Q: What does scalar-relativistic r2SCAN give for the isolated neutral Ge–Zr diatomic system (positive sign corresponds to δ+ on Zr, lowest electronic state obtained)?
A: The dipole moment (0.3 Å apart) is -0.50 D, the dipole moment (0.35 Å apart) is -2.27 D, the dipole moment (0.4 Å apart) is 3.26 D, the dipole moment (0.45 Å apart) is 3.28 D, the dipole moment (0.5 Å apart) is 2.72 D and the dipole moment (0.6 Å apart) is 3.48 D.

Q: What does HSE06 on r2SCAN geometries give for a Ga atom (bonded to 4 O; 2.40 Å from the defect) at interstitial H (charge -1; as a hydroxyl; nearest metals Ga at 2.4 Å, Ga at 2.5 Å, Zn at 2.8 Å, Ga at 2.9 Å and Ga at 3.1 Å) in non-crystalline InGaZnO4 (remark: such values missed their lab check; a learned potential made the glass; metals trap two of the electrons, and in HSE06 such forms are almost never as stable as charge +1)?
A: The quadrupole coupling C_Q of ⁷¹Ga is 20.0 MHz.

Q: What does LAK with a full core hole on r2SCAN geometries give for an O atom (neighbours Ga at 1.85 Å (which has 4 O), Zn at 1.91 Å (4 O), In at 2.14 Å (5 O)) in amorphous In-Ga-Zn oxide (In:Ga:Zn = 4:2:3) (defect-free, quenched sample 3, 1 eV broadening, energy scale calibrated to ZnO's measured peak) (remark: not checked against measurements; a learned potential made the glass)?
A: The peak cross-section of the O K-edge absorption (1st of 3 peaks) is 0.96 Mb, the peak cross-section of the O K-edge absorption (2nd of 3 peaks) is 0.75 Mb and the peak cross-section of the O K-edge absorption (3rd of 3 peaks) is 0.61 Mb.

Task: estimate the rev-vdW-DF2 result for the reaction Pt(CH3)3Cp(g) + SiH3CH3(g) → PtSi(s) + CpH(g) + 2 C2H4(g) + 3 H2(g) (remark: this method missed its lab check, putting depositions too far uphill).
Answer: electronic reaction energy -0.38 eV, reaction free energy with each gas at 1 bar (200 °C) -3.08 eV, reaction free energy with each gas at 1 bar (300 °C) -3.56 eV and reaction free energy with each gas at 1 bar (400 °C) -4.03 eV

Task: estimate the r2SCAN+rVV10 result for the reaction La-O + H2O → La-OH + H-O of one molecule with one La-O bond in glassy La2Si2O7 (TS, one site selected for low ETS: d(La–O) = 2.16 Å, CN(attacked La) = 6 O, CN(leaving O) = 3 La, angles to the bond 127° and 138°) (remark: a learned potential made the glass; the attacked bond doesn't fully break; a higher saddle may lie on the way).
Answer: imaginary wavenumber with the rest of the glass held still 222 cm-1, distance from the attacked La to the leaving O 2.40 Å, distance from the attacked La to the molecule's O 2.50 Å, distance from the molecule's O to the transferred H 1.27 Å and distance from the leaving O to the transferred H 1.15 Å

Task: estimate the CCSD(T)//ωB97X-D3(BJ) result for the gas-phase dissociative electron attachment e⁻ + Ir(CO)(CNMe) → Ir(CO)⁻ + CNMe (CNMe: methyl isocyanide) (remark: not checked against measurements; includes a large, rough spin-orbit shift).
Answer: thermochemical threshold energy at 0 K 0.84 eV

Task: estimate the r2SCAN meta-GGA result for interstitial C at the asymmetric 35.4° grain boundary (1 -4 1)/(-11 -4 5) (Σ27) in fcc Rh (site ranked 16 of 129 from the most stable by a learned potential, 1.09 solute atoms per nm²).
Answer: shortest C-Rh distance 1.90 Å, Bader charge of the C solute -0.45 e and Voronoi volume of the C solute 10.3 Å³

Task: estimate the HSE06 hybrid DFT result for the Cl interstitial in 2H-aluminum nitride (defect charge of +1).
Answer: distance from Cl to N (the nearest N) 1.67 Å, stretching force constant between Cl and N (the nearest N) 22.6 eV/Å², distance from Cl to Al (the nearest Al) 2.14 Å, stretching force constant between Cl and Al (the nearest Al) 11.4 eV/Å², distance from Cl to Al (the 2nd nearest Al) 2.20 Å and stretching force constant between Cl and Al (the 2nd nearest Al) 8.2 eV/Å²

Task: estimate the B3LYP-D4/C-PCM result for Al-O bond breaking by H3PO4(aq) in Al2O3 modeled as an Al(OH)2(H2O)-OAl(OH)2(H2O) cluster (3 additional explicit H₂O, etchant at 1 mol L⁻¹, path starting with binding of the new group at the metal center) (remark: this method missed its lab check; the metal has fewer neighbors than in many solids, so may react far more easily than its film; the metal may hold too few waters; ωB97M-V's barriers on metals are below measured ones; forms with a further bridge, which can be much lower, were left out).
Answer: Gibbs energy rise at 25 °C (between the two points that set ωB97M-V's barrier) 47.3 kJ/mol

Task: estimate the r2SCAN+rVV10 result for a Pca2_1 HfO2 (010) slab in vacuum (6 cation layers) (P ∥ c, 1 NH3(ads) per face, 26 Å² cell) (remark: not checked against measurements).
Answer: surface energy (mean of both faces, relative to the crystal and free NH3 at 0 K) 1.34 J/m², energy relative to the bulk monoclinic (P21/c) phase and free NH3 at 0 K 410.9 meV per cation, energy of the crystal that it was cut from relative to the bulk monoclinic (P21/c) phase 44.8 meV per cation and energy change from the bare film (per NH3 taken up, negative if favorable) -1.631 eV

Q: What does transition-state theory with Eckart tunneling on r2SCAN-D4//ωB97X-D3(BJ) give for the gas-phase reaction Ru(C2H5)Cp(CO) + Si(OH)3(Si(OH)3) → Ru(Si(OH)3)2(C2H5)Cp(CO) (second reactant: a molecular model of an oxygen vacancy, which is an Si-Si bond; surface modeled: silica) (remark: not checked against measurements)?
A: The log10 of the rate constant in cm³ molecule⁻¹ s⁻¹ (100 °C, high-pressure limit) is -25.2, the log10 of the rate constant in cm³ molecule⁻¹ s⁻¹ (200 °C, high-pressure limit) is -23.5, the log10 of the rate constant in cm³ molecule⁻¹ s⁻¹ (300 °C, high-pressure limit) is -22.5 and the log10 of the rate constant in cm³ molecule⁻¹ s⁻¹ (400 °C, high-pressure limit) is -21.7.

Q: What does r2SCAN+rVV10 give for a Mo atom (bonded to 6 F) of intact adsorbed MoF6 on bare Mo(110) (coverage 0.89 per nm²) (remark: at best metastable, as a reacted form is lower)?
A: The shortest bond length Mo-F is 1.86 Å, the longest bond length Mo-F is 2.14 Å and the height above the adsorbate-free surface's top heavy atom is 3.2 Å.

Task: estimate the ωB97M-V without VV10//ωB97X-D3(BJ) result for gaseous MoPhCl5 (name: pentachloro(phenyl)molybdenum).
Answer: dipole moment 3.07 D

Task: estimate the HSE06 at r2SCAN's lattice result for a substitutional N impurity adjacent to a single vacancy in diamond cubic silicon (Fd-3m) (charge state +1, C_3v symmetry).
Answer: mean distance from N to 3 Si neighbours (for the defect's N, 64-site cell, one k-point) 1.834 Å

Q: What does r2SCAN-D4//ωB97X-D3(BJ) give for the gas-phase dissociation Mo(allyl)(CO)2 → Mo(CO)2 + allyl (remark: not checked against measurements; a ground state's spin is unsure)?
A: The bond dissociation energy at 0 K is 2.81 eV.

Task: estimate the HSE06 on r2SCAN geometries result for a Ga atom (with a share of the trapped electrons; neighbours O at 1.88, 1.93 and 1.94 Å; nearest metal Ga at 2.47 Å; 2.36 Å from the defect) at interstitial H (charge -1; as a hydroxyl; nearest metals Ga at 2.4 Å, Ga at 2.4 Å, Zn at 2.9 Å, Ga at 2.9 Å and Ga at 3.3 Å) in amorphous Ga-Zn-O with Ga:Zn = 5:1 (remark: such values missed their lab check; a learned potential made the glass; metals trap two of the electrons, and in HSE06 such forms are almost never as stable as charge +1).
Answer: quadrupole coupling C_Q of ⁷¹Ga -26.7 MHz and field-gradient asymmetry η 0.62

Q: What does r2SCAN+rVV10 give for the band of the O-H stretch of OH bonded to Si (one mode per cell) at the reacting site after the step O-H* + Hf(OMe)4 → O-Hf(OMe)3* + MeOH on OH-terminated α-cristobalite SiO2(101) with 4.9 single Si-OH groups per nm² (supercell cross-section 1.6 nm²) (remark: not checked against measurements; the product may have lower forms)?
A: The infrared intensity (per cell, field normal to the surface) is 7.1 km/mol.

Task: estimate the CCSD(T)//ωB97X-D3(BJ) result for the gas-phase dissociative ionization e⁻ + CoHCl → CoCl⁺ + H + 2 e⁻ (remark: not checked against measurements).
Answer: thermochemical threshold energy at 0 K 11.41 eV

Task: estimate the RPBE ΔSCF on r2SCAN+rVV10 geometries result for a surface W atom (bonded to 10 W, and to Zn of the adsorbate; level with the adsorbate-free surface's top heavy atom; one of 3 alike) beside reacted ZnEt2 (split into C2H5Zn (on W) and C2H5 (on W)) on W(110) (clean surface) (at a coverage of 0.88/nm²) (remark: its lab check passed, but had no case like this; other products may be lower).
Answer: core-level W 4f7/2 binding energy (from the Fermi level, calibrated to one measured line) 31.09 eV and core-level W 4f7/2 binding-energy shift (relative to the substrate's own line) -0.31 eV

Q: What does ωB97X-D3(BJ) give for the gas-phase reaction SiCl(CH3)3 + Si(NH2)(OSiH3)3 → Si(CH3)3(NH2) + SiCl(OSiH3)3 (second reactant: a molecular model of an amino group on oxide; surface modeled: silicon oxynitride)?
A: The Si-N distance (new bond in the first product) is 1.73 Å, the Si-N Mayer bond order (new bond in the first product) is 1.15, the Hirshfeld charge on the Si in the first product is 0.41 e, the Si-Cl distance (new bond in the second product) is 2.06 Å, the Si-Cl Mayer bond order (new bond in the second product) is 1.12 and the Hirshfeld charge on the Si at the reaction site in the second product is 0.57 e.

Q: What does r2SCAN meta-GGA give for an O atom (bonded to 1 In and 2 Ga; 2.71 Å from the defect) at an O vacancy holding two H (charge 0; as two H on metals; the missing O was bonded to 1 In and 3 Ga; nearest metals Ga at 2.1 Å, Ga at 2.1 Å, In at 2.3 Å, Ga at 2.8 Å and In at 3.5 Å) in amorphous In-Ga-O with In:Ga = 1:5 (remark: such values missed their lab check; a learned potential made the glass)?
A: The quadrupole coupling C_Q of ¹⁷O is 6.11 MHz and the field-gradient asymmetry η is 0.10.

Task: estimate the DD-PBE0 on r2SCAN geometries result for borosilicate glass with four B for every 15 Si, containing one interstitial Co atom (in charge state +2, EF = (E_VBM + E_CBM)/2, averaged over the most favourable site per cell) (remark: not checked against measurements; the glass is a bond-switching model).
Answer: solution energy (against a free Co atom) -1.51 eV

Task: estimate the r2SCAN ΔSCF on r2SCAN+rVV10 geometries result for an O atom (bonded to H and C, and to Ga of the surface) of intact adsorbed MeOH on clean GaAs(110) (at a coverage of 0.74/nm²) (remark: not checked against measurements).
Answer: core-level O 1s binding-energy shift (relative to O bonded to H and C in gaseous MeOH) -0.53 eV, initial-state part of the O 1s shift (relative to O bonded to H and C in gaseous MeOH) 2.39 eV and final-state (screening) part of the O 1s shift (relative to O bonded to H and C in gaseous MeOH) -2.92 eV

Task: estimate the ωB97M-V/C-PCM//B3LYP-D4 result for the aqueous cleavage of the Ga-O bond of Ga(OH)2(H2O)-OIn(OH)2(H2O) (a cluster model of an oxide of In, Ga, Zn or Sn, such as IGZO or ITO) by HF2⁻ (3 additional explicit H₂O, etchant at 1 mol L⁻¹, path starting with binding of the new group at the metal center) (remark: this method missed its lab check; includes the metal's uptake of water; the metal may hold too few waters; forms with a further bridge, which can be much lower, were left out).
Answer: Gibbs energy of the reactant complex relative to the separated reactants (25 °C) -63.4 kJ/mol, Gibbs energy of the first transition state relative to the separated reactants (Ga-F forms, 25 °C) -54.0 kJ/mol, Gibbs energy of the first intermediate relative to the separated reactants (with the bond whole and a new group other than water on the metal, 25 °C) -55.9 kJ/mol, Gibbs energy of the second transition state relative to the separated reactants (Ga-F forms, 25 °C) -50.9 kJ/mol, Gibbs energy of the second intermediate relative to the separated reactants (with the bond whole and a new group other than water on the metal, 25 °C) -69.2 kJ/mol and Gibbs energy of the product complex relative to the separated reactants (25 °C) -60.7 kJ/mol

Q: What does LDA on r2SCAN+rVV10 geometries give for a Pca2_1 ZrO2 (001) slab in vacuum (6 cation layers) (polar axis along c, 1×2 supercell (53 Å²) with 2 OH⁻ adsorbed on the positive surface and 2 H⁺ on the negative surface, 2 Al substituting for Zr and 1 oxygen vacancy, dopants in the outermost cation layer of the positive polar surface) (remark: the same calculation in r2SCAN+rVV10 missed its lab check; includes a lasting rearrangement of the host; the doped film is only metastable with the dopants in the middle)?
A: The segregation energy from the film's middle (negative if favorable) is -0.561 eV per Al.

Task: estimate the r2SCAN molecular dynamics result for the recoil ejection of O from the surface of initially bare TiN(100), then modified (N replaced by O: 8.4 per nm²) (PKA: O with 5 O–Ti bonds to the surface, depth from topmost atom: 0.18 Å, direction: outward normal, cell: 0.71 nm², temperature: 0 K) (remark: not checked against measurements).
Answer: outward kinetic energy left to the O once it has escaped (estimated after a recoil of 9.712 eV) 0.47 eV and outward kinetic energy left to the O once it has escaped (estimated after a recoil of 12.12 eV) 3.01 eV

Q: What does r2SCAN meta-GGA give for cubic cobalt disilicide (Fm-3m) (cubic fluorite, shear plane (001), shear direction [100], all other σij = 0)?
A: The distance between the Si-Si neighbours that the load stretches most (at 0% shear strain) is 2.656 Å, the distance between the Si-Si neighbours that the load stretches most (at 1.4% shear strain) is 2.681 Å, the distance between the Si-Si neighbours that the load stretches most (at 3.5% shear strain) is 2.724 Å and the distance between the Si-Si neighbours that the load stretches most (at 7% shear strain) is 2.821 Å.

Q: What does transition-state theory with Eckart tunneling on PBE0-D3(BJ)//ωB97X-D3(BJ) give for CrO2Cl2 + CH3OH → CrO(CH3O)(OH)Cl2 (addition, gas phase) (remark: not checked against measurements; may be far slower at low pressure)?
A: The log10 of the rate constant in cm³ molecule⁻¹ s⁻¹ (100 °C, high-pressure limit) is -31.3, the log10 of the rate constant in cm³ molecule⁻¹ s⁻¹ (200 °C, high-pressure limit) is -27.8, the log10 of the rate constant in cm³ molecule⁻¹ s⁻¹ (300 °C, high-pressure limit) is -25.5 and the log10 of the rate constant in cm³ molecule⁻¹ s⁻¹ (400 °C, high-pressure limit) is -23.8.

Task: estimate the r2SCAN + Landauer transport result for Cl segregants at the asymmetric 52.2° Σ75 (3 -4 0)/(2 -11 10) grain boundary in fcc Ir (lowest-energy structure located, 3.61 solutes per nm²) (remark: this method missed its lab check on pure metals' clean boundaries; the solute changed the boundary's structure; a lower structure may exist).
Answer: specific resistance added to the clean boundary's 0.166 fΩ m², specific resistance 0.753 fΩ m², mean electron reflection probability (incident from the (3 -4 0) grain) 60.7 %, mean electron reflection probability (incident from the (2 -11 10) grain) 60.1 % and Landauer conductance per area 0.8021 ×10¹⁵ S/m²

Q: What does r2SCAN+rVV10 give for monoclinic (P21/c) Hf0.5Zr0.5O2 with Al on 6.25% of the cation sites and compensating vacancies on 1.56% of the O sites (clamped to the polar phase's (001) plane at +1% biaxial strain, in its own lowest orientation, one quasi-random Hf15Zr15Al2O63 cell)?
A: The density is 7.768 g/cm³ and the effective polar phonon frequency is 353 cm-1.

Task: estimate the LC-ωPBE-D3(BJ)/SMD//B3LYP-D4 with no outer waters and a literature proton hydration energy result for [Zn(C3H3O4)(H2O)5]⁺ = [Zn(C3H2O4)(H2O)4] + H2O + H⁺ (aqueous) (ligand, in any protonation state: malonate) (remark: the same calculation in ωB97M-V/SMD missed its lab check; the method's mean absolute error on like measurements is 4.1 log units).
Answer: pKa at 25 °C 1.1

Task: estimate the ωB97M-V//ωB97X-D3(BJ) result for the reaction ZrF2(OH)2(g) → ZrF(OH)2(g) + F(g) (remark: not checked against measurements).
Answer: bond dissociation energy at 0 K 6.70 eV